With DFT (r2SCAN), we obtain for Br substituting for Te (6-fold site) in a sheet of GdTe3 (1 in 24) (remark: doubtful) a work function φ of 5.00 eV.

Calculations on the (110) facet of Fe5PtPd3Ni [#99] (d_slab = 7.5 Å) with hybrid DFT (HSE06) yield a work function φ of 4.43 eV.

Calculations on a (110) film of Co2Pt (about 7 Å thick ({100} on the underlying cubic axes), with Ni for the outermost Co) with PBEsol+SOC yield a work function φ of 5.19 eV.

Calculations on a film, in (001) orientation, of WNiSi (approximately 10 Å thick, indexed in the ordered unit cell, with Co on the outermost W sites) with DFT (r2SCAN) (remark: doubtful) yield a work function φ of 4.73 eV.

Calculations on the (11-20) facet of V4AuAsN2 [#187] (d_slab = 4.5 Å) with DFT (r2SCAN) yield a work function φ of 4.39 eV.

Calculations on the (101) facet of PtTe [#131] (d_slab = 3.4 Å) with DFT (PBEsol) yield a work function φ of 5.62 eV.

With DFT (r2SCAN), we obtain for the (110) facet of TaPt [#123] (d_slab = 5.9 Å) a work function φ of 4.54 eV.

With rMS-RPBEl, we obtain for a (001) film of SrIrIn2 (about 8 Å thick) a work function φ of 3.56 eV.

Calculations on the (010) facet of MnCoB2 [#26] (d_slab = 7.9 Å) with DFT (r2SCAN) yield a work function φ of 4.09 eV.

With DFT (r2SCAN), we obtain for the (110) facet of CoNiCu3 [#107] (d_slab = 7.0 Å) a work function φ of 4.56 eV.

With hybrid DFT (HSE06), we obtain for the (100) surface of Y2Cr2CSi2 [C2/m] (8.5 Å film) (remark: doubtful) a work function φ of 3.65 eV.

With optB86b-vdW, we obtain for the (100) facet of Y2Pd2In [#127] (d_slab = 11.5 Å) a work function φ of 3.45 eV.

With SCAN+rVV10, we obtain for the (10-10) surface of VSn [P6/mmm] (12.5 Å film) a work function φ of 4.27 eV.

With DFT (LDA), we obtain for the (110) facet of PdNiIn2 [#225] (d_slab = 6.8 Å) a work function φ of 4.57 eV.

With DFT (r2SCAN), we obtain for the (100) facet of Y8RuCu2 [#12] (d_slab = 8.1 Å) a work function φ of 3.03 eV.

Calculations on a film, in (001) orientation, of CrAl2 (≈12 Å thick, Al → In substitution at the outermost Al sites) with DFT (r2SCAN) (remark: doubtful) yield a work function φ of 4.31 eV.

Calculations on a film, in (10-10) orientation, of AuCu5 (thickness ≈ 12 Å, indexed as {11-20} in the underlying hexagonal cell) with SOGGA yield a work function φ of 4.40 eV.

With r2SCAN-L, we obtain for the (100) facet of In4SbSe3 [#139] (d_slab = 14.7 Å) a work function φ of 4.15 eV.

With DFT (r2SCAN), we obtain for the (110) facet of CoPt2Ni [#25] (d_slab = 4.3 Å) a work function φ of 5.34 eV.

With hybrid DFT (HSE06), we obtain for the (10-11) surface of Ba2N [R-3m] (16.8 Å film) (remark: doubtful) a work function φ of 1.98 eV.

Calculations on the (100) facet of Sc5Fe [#12] (d_slab = 20.4 Å) with hybrid DFT (HSE06) yield a work function φ of 3.06 eV.

With r2SCAN+rVV10, we obtain for the (100) facet of CaFeCoC2 [#119] (d_slab = 10.2 Å) a work function φ of 4.28 eV.

With DFT (PBEsol), we obtain for a film, in (001) orientation, of WCr2 (≈13 Å thick, Cr → Mo substitution at the outermost Cr sites) a work function φ of 4.20 eV.

With DFT (r2SCAN), we obtain for the (0001) facet of AgCu8 [#148] (d_slab = 6.3 Å) a work function φ of 4.79 eV.